Simulation summary

MoF6 adsorbed at the bare TiN(111) surface terminated by Ti atoms, coverage 1.08 per nm², intact by rev-vdW-DF2 (remark: at best metastable, as a reacted form is lower in r2SCAN+rVV10) → shortest bond from adsorbate F to surface Ti 1.95 Å